DFT results

V5Se8 (space group C2/m) by r2SCAN+rVV10 → calculated density 5.69 g/cm3, E_hull (compound itself excluded from the hull) -18 meV/atom, cohesive energy of the solid 4.55 eV per atom, N(E_F) 0.06 per eV per atom
cobalt metal (space group Fm-3m) by r²SCAN → calculated density 9.03 g/cm3, E_hull (compound itself excluded from the hull) 6 meV/atom, cohesive energy of the solid 4.73 eV per atom, N(E_F) 0.62 per eV per atom [measured: density = 8.7 g/cm³ (β, fcc (A1), 291 K), cohesive energy = 440 kJ/mol (fcc, heat of atomization at 298 K)]
α-aluminium oxide (space group R-3c), no spin by r²SCAN → calculated density 3.99 g/cm3, cohesive energy of the solid 6.45 eV per atom [measured: Al2O3 (R-3c): density = 3.98 g/cm³ (ceramic, sintered); Al2O3 (rhombohedral, R-3c): cohesive energy = 6.38 eV per atom (atomization enthalpy at 298 K, thermochemical cycle)]
disodium selenite (space group P2_1/c) by r2SCAN+rVV10 → calculated density 3.58 g/cm3, E_hull (compound itself excluded from the hull) -119 meV/atom, cohesive energy of the solid 3.86 eV per atom [measured: density = 3.4 g/cm³ (monoclinic)]